First-principles data

1. SiH<sub>3</sub>OC(CH<sub>3</sub>)(CHC(CH<sub>3</sub>)(O))* → SiH<sub>2</sub>OC(CH<sub>3</sub>)(CHC(CH<sub>3</sub>)(O))* + H* on Mo(321): harmonic transition-state theory on r2SCAN+rVV10//rev-vdW-DF2 (remark: the same calculation in rev-vdW-DF2 missed its lab check on barriers; it probably has a faster way to split) 300 °C reverse rate constant per site at unit coverages, log10(k/s⁻¹) -2.0, reactive sticking coefficient at 300 °C (log10) 0.0
2. L12 Al<sub>3</sub>Sc Σ5 (210)[001] symmetric tilt boundary with Ru replacing Sc, segregant areal density 2.68 nm^-2: LAK + Landauer transport (remark: the same calculation in r2SCAN missed its lab check on pure metals' clean boundaries; may not be converged) segregation-induced change in GB specific resistance 0.43 fΩ m², specific resistance 1.99 fΩ m², mean electron reflection probability 53.3 %, G/A (Landauer) 0.2681 ×10¹⁵ S/m²
3. Co(MeCp)2 adsorbed on α-cristobalite SiO2(101) with 4.9 single silanols per nm², coverage 0.61 per nm², intact: ωB97M-V//r2SCAN+rVV10 (remark: the same calculation in r2SCAN+rVV10 missed its lab check) binding energy to the surface (negative if bound) -0.83 eV
4. gaseous GeF(OH)3, name: fluorotrihydroxygermane: PBE0-D3(BJ)//ωB97X-D3(BJ) (remark: not checked against measurements) vertical ionization energy 11.90 eV, adiabatic IP 11.16 eV, electron affinity E(optimized neutral) − E(optimized anion) 0.38 eV, anion vertical detachment energy 2.62 eV